[r2SCAN meta-GGA] amorphous In-Ga-Zn oxide (In:Ga:Zn = 5:1:3), In atom (bonded to 6 O; 3.49 Å from the defect) at an O vacancy (charge 0; the missing O was bonded to 1 In, 1 Ga and 1 Zn; nearest metals Ga at 1.4 Å, Zn at 1.6 Å, In at 2.1 Å, Zn at 3.3 Å and Zn at 3.4 Å) (remark: such values missed their lab check, which had only other elements; a learned potential made the glass): C_Q (e²qQ/h) of ¹¹⁵In = 122 MHz, electric field gradient asymmetry parameter = 0.32
[LAK on r²SCAN geometries] low-density non-crystalline InGaZnO4 (mass density 5.53 g/cm³), In atom (bonded to 4 O; to 5 O without the defect; 3.31 Å from the defect) at an O vacancy with one H 2.7 Å away (charge -1; as H on metal; the missing O was bonded to 2 In and 1 Zn; the metals nearest to the vacant site are Zn at 1.7 Å, In at 1.7 Å, In at 2.3 Å, Zn at 3.2 Å and In at 3.3 Å) (remark: such values missed their lab check, which had only other elements; a learned potential made the glass; metals trap two of the electrons, and in HSE06 such forms are almost never as stable as charge +1; the sign means little, as η is near 1): C_Q (e²qQ/h) of ¹¹⁵In = -232 MHz
[r2SCAN meta-GGA] amorphous In-Ga-Zn-O (In:Ga:Zn = 1:2:1), In atom (bonded to 6 O at 2.07 to 2.38 Å), pristine, quenched model 6 (remark: such values missed their lab check, which had only other elements; a learned potential made the glass): C_Q (e²qQ/h) of ¹¹⁵In = -215 MHz, electric field gradient asymmetry parameter = 0.29
[r2SCAN meta-GGA] amorphous-phase In2O3, In atom (with a share of the trapped electrons; neighbours O at 2.14, 2.18, 2.19 and 2.24 Å; nearest metal In at 3.04 Å; 4.88 Å from the defect) at interstitial H (charge -1; as a hydroxyl; nearest metals In at 2.3 Å, In at 2.7 Å, In at 2.7 Å, In at 2.8 Å and In at 3.1 Å) (remark: such values missed their lab check, which had only other elements; a learned potential made the glass; it may ionize in a larger cell; metals trap two of the electrons, and in HSE06 such forms are almost never as stable as charge +1; includes a lasting rearrangement of the glass): C_Q (e²qQ/h) of ¹¹⁵In = 148 MHz, electric field gradient asymmetry parameter = 0.47
[HSE06 on r²SCAN geometries] amorphous In-Ga-Zn-O (In:Ga:Zn = 1:4:1), In atom (bonded to 5 O; 3.69 Å from the defect) at an O vacancy holding two H (charge 0; as two H on metals; the missing O was bonded to 3 Ga; nearest metals Ga at 2.1 Å, Ga at 2.3 Å, Ga at 2.9 Å, Zn at 3.0 Å and Ga at 3.2 Å) (remark: such values missed their lab check, which had only other elements; a learned potential made the glass; includes a lasting rearrangement of the glass): C_Q (e²qQ/h) of ¹¹⁵In = -211 MHz
[r2SCAN meta-GGA] amorphous In-Ga-Zn-O (In:Ga:Zn = 10:1:1), In atom (bonded to 5 O; 3.98 Å from the defect) at interstitial H (charge -1; as H on metal; nearest metals Zn at 1.9 Å, Ga at 2.0 Å, In at 2.1 Å, In at 3.1 Å and In at 3.1 Å) (remark: such values missed their lab check, which had only other elements; a learned potential made the glass; usually not the lowest form at this charge): C_Q (e²qQ/h) of ¹¹⁵In = 164 MHz, electric field gradient asymmetry parameter = 0.54
[HSE06 on r²SCAN geometries] amorphous In-Zn oxide (In:Zn = 1:1), In atom (bonded to 5 O; to 6 O without the defect; 3.78 Å from the defect) at an O vacancy holding one H (charge -1; as H on metal; the missing O was bonded to 1 In and 2 Zn; nearest metals Zn at 1.8 Å, In at 2.4 Å, Zn at 2.4 Å, In at 3.4 Å and Zn at 3.7 Å) (remark: such values missed their lab check, which had only other elements; a learned potential made the glass; it may ionize in a larger cell; metals trap two of the electrons, and in HSE06 such forms are almost never as stable as charge +1): C_Q (e²qQ/h) of ¹¹⁵In = 198 MHz
[HSE06 on r²SCAN geometries] amorphous InZnO_x (In/Zn = 2/1), In atom (bonded to 5 O; to 4 O without the defect; 3.77 Å from the defect) at an O vacancy holding one H (charge -1; as H on metal; the missing O was bonded to 3 In and 1 Zn; nearest metals In at 1.8 Å, In at 2.3 Å, Zn at 2.7 Å, In at 3.7 Å and In at 3.8 Å) (remark: such values missed their lab check, which had only other elements; a learned potential made the glass; it may ionize in a larger cell; metals trap two of the electrons, and in HSE06 such forms are almost never as stable as charge +1): C_Q (e²qQ/h) of ¹¹⁵In = -320 MHz
[r2SCAN meta-GGA] amorphous In-Ga-Zn-O (In:Ga:Zn = 3:1:1), In atom (with a share of the trapped electrons; neighbours O at 2.09, 2.12 and 2.22 Å; nearest metal Ga at 2.74 Å; 1.74 Å from the defect) at an O vacancy with one H 3.6 Å away (charge -1; as H on metal; the missing O was bonded to 3 In; the metals nearest to the vacant site are Ga at 1.7 Å, In at 1.7 Å, In at 2.3 Å, In at 3.1 Å and In at 3.1 Å) (remark: such values missed their lab check, which had only other elements; a learned potential made the glass; it may ionize in a larger cell; metals trap two of the electrons, and in HSE06 such forms are almost never as stable as charge +1; the sign means little, as η is near 1): C_Q (e²qQ/h) of ¹¹⁵In = 294 MHz, electric field gradient asymmetry parameter = 0.93
[HSE06 on r²SCAN geometries] amorphous InZnO_x (In/Zn = 5/1), In atom (bonded to 5 O at 2.06 to 2.21 Å) (the higher in coupling of 2 such), pristine, quenched model 5 (remark: such values missed their lab check, which had only other elements; a learned potential made the glass): C_Q (e²qQ/h) of ¹¹⁵In = 233 MHz
[HSE06 on r²SCAN geometries] amorphous InGaO_x (In/Ga = 1/1), In atom (bonded to 5 O at 2.05 to 2.28 Å), pristine, quenched model 8 (remark: such values missed their lab check, which had only other elements; a learned potential made the glass): C_Q (e²qQ/h) of ¹¹⁵In = 333 MHz
[r2SCAN meta-GGA] amorphous InGaO_x (In/Ga = 2/1), In atom (bonded to 6 O; 2.32 Å from the defect) at interstitial H (charge +1; as a hydroxyl; nearest metals In at 2.3 Å, In at 2.6 Å, In at 2.7 Å, In at 2.7 Å and Ga at 3.0 Å) (remark: such values missed their lab check, which had only other elements; a learned potential made the glass): C_Q (e²qQ/h) of ¹¹⁵In = -252 MHz, electric field gradient asymmetry parameter = 0.55
[r2SCAN meta-GGA] amorphous In-Ga-Zn-O (In:Ga:Zn = 1:1:4), In atom (bonded to 5 O; 3.03 Å from the defect) at an O vacancy (charge +2; the missing O was bonded to 1 In and 2 Zn; nearest metals Zn at 1.9 Å, Zn at 2.2 Å, Zn at 2.6 Å, In at 3.0 Å and In at 3.4 Å) (remark: such values missed their lab check, which had only other elements; a learned potential made the glass): C_Q (e²qQ/h) of ¹¹⁵In = 205 MHz, electric field gradient asymmetry parameter = 0.57
[LAK on r²SCAN geometries] amorphous In-Ga-Zn-O (In:Ga:Zn = 4:1:1), In atom (with a share of the trapped electrons; neighbours O at 2.08, 2.15 and 2.16 Å; nearest metal Zn at 2.74 Å; 1.78 Å from the defect) at an O vacancy with one H 4.2 Å away (charge -1; as H on metal; the missing O was bonded to 1 In and 2 Ga; the metals nearest to the vacant site are Zn at 1.7 Å, In at 1.8 Å, In at 2.3 Å, In at 2.4 Å and Ga at 3.5 Å) (remark: such values missed their lab check, which had only other elements; a learned potential made the glass; metals trap two of the electrons, and in HSE06 such forms are almost never as stable as charge +1): C_Q (e²qQ/h) of ¹¹⁵In = -314 MHz, electric field gradient asymmetry parameter = 0.51
[r2SCAN meta-GGA] amorphous In-Ga oxide (In:Ga = 1:5), In atom (bonded to 5 O at 2.04 to 2.23 Å), defect-free, quenched sample 5 (remark: such values missed their lab check, which had only other elements; a learned potential made the glass): C_Q (e²qQ/h) of ¹¹⁵In = 316 MHz, electric field gradient asymmetry parameter = 0.78
[r2SCAN meta-GGA] amorphous InZnO_x (In/Zn = 1/3), In atom (bonded to 6 O at 2.12 to 2.43 Å), pristine, quenched model 5 (remark: such values missed their lab check, which had only other elements; a learned potential made the glass): C_Q (e²qQ/h) of ¹¹⁵In = 239 MHz, electric field gradient asymmetry parameter = 0.23
[r2SCAN meta-GGA] amorphous InGaO_x (In/Ga = 1/2), In atom (bonded to 7 O; to 6 O without the defect; 2.65 Å from the defect) at interstitial H (charge +1; as a hydroxyl; nearest metals Ga at 2.3 Å, In at 2.7 Å, Ga at 3.1 Å, In at 3.3 Å and Ga at 3.3 Å) (remark: such values missed their lab check, which had only other elements; a learned potential made the glass): C_Q (e²qQ/h) of ¹¹⁵In = 239 MHz, electric field gradient asymmetry parameter = 0.73
[r2SCAN meta-GGA] amorphous In-Ga-Zn oxide (In:Ga:Zn = 5:1:6), In atom (bonded to 5 O at 2.08 to 2.33 Å), defect-free, quenched sample 5 (remark: such values missed their lab check, which had only other elements; a learned potential made the glass): C_Q (e²qQ/h) of ¹¹⁵In = 306 MHz, electric field gradient asymmetry parameter = 0.39
[HSE06 on r²SCAN geometries] amorphous In-Ga-Zn-O (In:Ga:Zn = 1:1:2), In atom (bonded to 6 O; 3.74 Å from the defect) at interstitial H (charge -1; as H on metal; nearest metals Zn at 1.6 Å, In at 1.9 Å, Ga at 2.5 Å, Ga at 3.0 Å and Ga at 3.4 Å) (remark: such values missed their lab check, which had only other elements; a learned potential made the glass; usually not the lowest form at this charge; includes a lasting rearrangement of the glass): C_Q (e²qQ/h) of ¹¹⁵In = 141 MHz
[r2SCAN meta-GGA] amorphous InZnO_x (In/Zn = 1/5), In atom (bonded to 5 O; to 6 O without the defect; 2.35 Å from the defect) at an O vacancy (charge +2; the missing O was bonded to 3 In and 1 Zn; nearest metals In at 2.3 Å, In at 2.4 Å, In at 2.7 Å, Zn at 2.8 Å and Zn at 3.2 Å) (remark: such values missed their lab check, which had only other elements; a learned potential made the glass): C_Q (e²qQ/h) of ¹¹⁵In = -236 MHz, electric field gradient asymmetry parameter = 0.47
[LAK on r²SCAN geometries] amorphous In-Ga-Zn-O (In:Ga:Zn = 2:3:1), In atom (bonded to 5 O; to 6 O without the defect; 3.99 Å from the defect) at an O vacancy (charge 0; the missing O was bonded to 1 In, 2 Ga and 1 Zn; nearest metals In at 1.6 Å, Ga at 1.7 Å, Ga at 2.3 Å, Zn at 2.8 Å and Ga at 3.4 Å) (remark: such values missed their lab check, which had only other elements; a learned potential made the glass): C_Q (e²qQ/h) of ¹¹⁵In = -151 MHz
[r2SCAN meta-GGA] amorphous In-Ga oxide (In:Ga = 3:1), In atom (bonded to 6 O; 2.96 Å from the defect) at interstitial H (charge -1; as a hydroxyl; nearest metals In at 2.5 Å, In at 2.5 Å, In at 2.8 Å, In at 3.0 Å and In at 3.3 Å) (remark: such values missed their lab check, which had only other elements; a learned potential made the glass; it may ionize in a larger cell; metals trap two of the electrons, and in HSE06 such forms are almost never as stable as charge +1; includes a lasting rearrangement of the glass): C_Q (e²qQ/h) of ¹¹⁵In = -113 MHz, electric field gradient asymmetry parameter = 0.65
[HSE06 on r²SCAN geometries] amorphous In-Ga-Zn-O (In:Ga:Zn = 2:1:1), In atom (bonded to 6 O at 2.07 to 2.23 Å) (the higher in coupling of 2 such), pristine, quenched model 8 (remark: such values missed their lab check, which had only other elements; a learned potential made the glass; the sign means little, as η is near 1): C_Q (e²qQ/h) of ¹¹⁵In = 139 MHz
[HSE06 on r²SCAN geometries] amorphous InZnO_x (In/Zn = 1/2), In atom (bonded to 5 O; 3.91 Å from the defect) at interstitial H (charge -1; as H on metal; nearest metals Zn at 1.6 Å, In at 1.8 Å, Zn at 2.3 Å, Zn at 3.3 Å and In at 3.4 Å) (remark: such values missed their lab check, which had only other elements; a learned potential made the glass; usually not the lowest form at this charge): C_Q (e²qQ/h) of ¹¹⁵In = 225 MHz